First-principles data

Formula & Symmetry & System & Method & Remark & Result \\
\hline
Ca4Mg & I4/m & (101) surface, 11.1 Å film & HSE06 & doubtful: it includes the strain energy of another functional's geometry & E_surf 0.6 J m⁻² \\
Au3GaAl2 & P21/m & neutral gold vacancy (next to 3 Al, 3 Au and 3 Ga), 24-atom supercell & r2SCAN+D3(BJ)-ATM & - & electronic density of states near the Fermi level (within about 0.4 eV) 0.273 states/eV per atom \\
TiCo5Al4 & P4/mmm & - & r²SCAN & doubtful & C44 139.1 GPa; polycrystalline Poisson's ratio ν (Hill average) 0.251; isotropic aggregate VP 7.067 km s⁻¹; shear sound speed (polycrystalline) 4.077 km s⁻¹; Debye temperature ΘD from the average sound velocity 593.0 K \\
ZnS & P3m1 & substitutional iron impurity at the zinc site (site 1 of 8), substituted fraction x = 1/24 & HSE06 & - & calculated HOMO-LUMO energy gap ΔEHL 3.210 eV; net spin magnetization integrated over the cell 4 μB; largest atomic spin magnetic moment 3.530 μB \\